DFT results

Q: What does harmonic transition-state theory on rev-vdW-DF2 give for the surface reaction CH$_4$_ads → CH$_3$_ads + H_ads on single-crystal Rh(111) (remark: this method missed its lab check on barriers)?
A: The log10 of the forward rate coefficient in s⁻¹ at 200 °C is 5.9, the log10 of the forward rate coefficient in s⁻¹ at 300 °C is 6.8, the log10 of the forward rate coefficient in s⁻¹ at 400 °C is 7.4, the log10 of the reverse rate constant in s⁻¹ at 300 °C, per site at unit coverages is 8.0 and the log10 of the reaction probability per gas-surface collision at 300 °C is -4.5.

Q: What does BEEF-vdW on rev-vdW-DF2 geometries give for an ordered monolayer of the thiol C12H26S (R-SH → RS* + ½ H2, R = dodecyl) on bare Cu(100) surface (5.26 molecules per nm², 2 per cell) (remark: not checked against measurements; without the metal adatoms that real thiolates bind)?
A: The ΔE$_{rxn}$ per molecule (vs uncoated surface + gas, negative if favourable) is -1.62 eV.

Task: estimate the PBEsol (partly with r2SCAN force constants) + T-matrix and Boltzmann transport result for F on As's site in zinc-blende InAs (space group F-43m) (neutral, F relaxed off the site, like an interstitial beside a vacancy, 1e20 defects/cm³, 300 K, relaxation-time approximation) (remark: the same calculation in r2SCAN missed its lab check; the host's gap nearly or wholly closes in this functional; rough, as an atom is too loosely held to be harmonic).
Answer: phonon frequency at 50% cumulative lattice thermal conductivity 0.70 THz and MFP below which phonons contribute 50% of the lattice thermal conductivity 210 nm

Q: What does DD-PBE0 give for N on O's site in amorphous InGaZnO4 (Fermi level at the conduction band minimum, against ½N2 and ½O2) (remark: a learned potential made the glass; not checked against measurements, and a related check on crystals missed)?
A: The standard deviation of the defect formation energy across sites (q = +1) is 0.42 eV and the standard deviation of the defect formation energy across sites (q = -1) is 0.21 eV.

Q: What does r²SCAN give for CsCl-type RhAl with a Σ33 (714)[11$\bar{2}$] symmetric tilt grain boundary?
A: The largest cavity radius, center to nearest nucleus is 2.21 Å.

Task: estimate the PBEsol ΔSCF on r2SCAN+rVV10 geometries result for a C atom (in C8H8O2Ru; bonded to 2 H and 2 C; one of 2 alike) of the adsorbed product of the step Ru(chd)(CO)3 → Ru(chd)(CO)2* + CO (chd = 1,3-cyclohexadiene) on hydroxylated α-Al$_2$O$_3$(0001) surface with 15.3 bridging OH groups per nm² (coverage 0.73 per nm²) (remark: not checked against measurements; the product may have lower forms).
Answer: core-level C 1s binding-energy shift (relative to C bonded to 2 H and 2 C in gaseous Ru(chd)(CO)3) -1.38 eV

Q: What does PBEsol give for w-Al$_{0.75}$Sc$_{0.25}$N:La with La at 2.08% of cation sites (stress-free, one quasi-random Al35Sc12LaN48 cell) (remark: not checked against measurements)?
A: The unit-cell dimension a is 3.240 Å and the unit-cell parameter c is 5.024 Å.

Task: estimate the r²SCAN result for Si on La's site next to a vacancy of La in hexagonal La2O3 (space group P-3m1) (charge -2) (remark: such values missed their lab check).
Answer: defect-induced change in the 1s binding energy of one oxygen atom 1.2 Å from the center of the defect (initial-state model, relative to the perfect crystal) -0.12 eV, defect-induced change in the 1s binding energy of one oxygen atom 1.8 Å from the center of the defect (initial-state model, relative to the perfect crystal) 0.00 eV, O 1s core-electron binding energy shift ΔCEBE referenced to defect-free bulk (initial-state model, mean of 2 atoms at a distance of 2.8 Å from the defect centre) 0.25 eV, O 1s core-electron binding energy shift ΔCEBE referenced to defect-free bulk (initial-state model, mean of 2 atoms at a distance of 3.1 Å from the defect centre) -0.56 eV, initial-state O 1s core-level binding-energy shift relative to the perfect crystal (single atom 3.6 Å from the defect center, lower value of the 2 inequivalent sites at that distance) -0.50 eV and initial-state ΔE$_B$(O 1s) w.r.t. perfect crystal (one atom at r = 3.6 Å from defect center, higher-valued of 2 site types at this r) -0.42 eV

Task: estimate the r2SCAN+rVV10//rev-vdW-DF2 result for the decomposition of chemisorbed or physisorbed IrCl(CO)$_2$ to surface-bound Ir(CO)$_2$ and Cl on Al/Ir-terminated IrAl(110) (remark: the same calculation in rev-vdW-DF2 missed its lab check).
Answer: E$_a$ from the adsorbed reactant 0.35 eV

Q: What does RPBE on rescaled r2SCAN geometries give for a substrate-free layer, 1.76 nm thick, parallel to the (11$\bar{2}$0) plane of Ru (space group P6$_3$/mmc, No. 194) (13 atomic layers, 300 K, current along [0001]) (remark: not checked against measurements; functionals differ widely on its moments)?
A: The Sharvin conductance per unit width with E$_F$ shifted by -0.2 eV is 27.2 G₀/nm, the Sharvin conductance per unit width with E$_F$ shifted by -0.1 eV is 24.8 G₀/nm, the Sharvin conductance per unit width with E$_F$ shifted by +0.1 eV is 24.8 G₀/nm and the Sharvin conductance per unit width with E$_F$ shifted by +0.2 eV is 27.1 G₀/nm.

Q: What does RPBE//rev-vdW-DF2 give for the reaction Al(C2H5)3Cl* + Ti(CH3)Cl2* → Al(C2H5)2Cl* + Ti(C2H5)(CH3)Cl2* on Al-terminated γ-TiAl(110) (remark: may include the slab's own magnetism)?
A: The activation barrier with respect to the separately adsorbed reactants is 0.74 eV.

Task: estimate the r2SCAN+rVV10 result for one iridium atom on an unsupported, defect-free monolayer of GaS (at its deepest site).
Answer: atom-to-midplane distance of the sheet 0.42 Å, Bader charge on the Ir atom -1.13 e, Hirshfeld magnetic moment of Ir 0.37 Bohr magnetons, total spin moment of the cell 1 Bohr magnetons, distance of closest approach between Ir and Ga atoms 2.41 Å and distance of closest approach between Ir and S atoms 2.58 Å

Q: What does transition-state theory on ωB97M(2)//ωB97M-V give for the gas-phase reaction In(iPr-fmd)3 + H2O → In(OH)(iPr-fmd)2 + HiPr-fmd (iPr-fmd: N,N'-diisopropylformamidinato) (remark: not checked against measurements; the saddle lies below the separated products; the reactants first form a complex; the barrier from the reactants' complex may be much higher)?
A: The log10(k′/s⁻¹), with k′ the pseudo-first-order rate constant at 100 Pa co-reactant and 200 °C is 5.5, the log10(k′/s⁻¹), with k′ the pseudo-first-order rate constant at 100 Pa co-reactant and 300 °C is 5.4 and the log10(k′/s⁻¹), with k′ the pseudo-first-order rate constant at 100 Pa co-reactant and 400 °C is 5.1.

Q: What does HSE06 + transition-state theory with a kT/h prefactor give for a Si dangling bond back-bonded to three C atoms near the interface of SiO$_2$ on the polar (0001) and (000-1) faces of 4H-SiC (0.8 Å into the 4H-SiC from interface 1, the Si face, (0001), of 4H-SiC against SiO2, total charge +1, reaction: Si-H + H on an anion → bare Si + H2) (remark: one path at one site in one model; the H2 is bound to the site; this method missed its lab check)?
A: The base-10 logarithm of the zero-point-corrected forward rate in s⁻¹ at 125 °C is 3.8, the base-10 logarithm of the zero-point-corrected forward rate in s⁻¹ at 400 °C is 7.7, the zero-point-corrected log10 of the reverse reaction rate in s⁻¹ at 125 °C is 9.6 and the zero-point-corrected log10 of the reverse reaction rate in s⁻¹ at 400 °C is 11.2.

Task: estimate the ωB97M-V/SMD//B3LYP-D4 result for the first transition state in the aqueous oxidation of the Si-Si bond of Si(OH)3-SiH3 (a cluster model of silicon) by H2O2 with H3O⁺ (3 further explicit waters, etchant at 1 mol/L, its parts already together, multistep oxidation; at this point: Si-O forms and 2 H transfers).
Answer: Si-Si WBO (bond to leaving group) 0.89, q$_{IAO}$(central Si) 1.51 e, net atomic charge of the leaving Si from IAO population analysis 0.28 e and bond order (Wiberg) of the nascent Si–O bond 0.39

Task: estimate the HSE06 result for Y on Nb's site in B-Nb2O5 (space group C2/c) (with the pure elements as reservoirs) (remark: a hybrid suits this metal reservoir poorly; not checked against measurements).
Answer: formation energy with the Fermi level at midgap 0.82 eV, preferred defect charge q with the electron chemical potential at mid-gap -2 e, energy of formation for net charge 0 with the electron chemical potential at the VBM 1.84 eV and energy of formation for net charge -2 with the electron chemical potential at the VBM 4.99 eV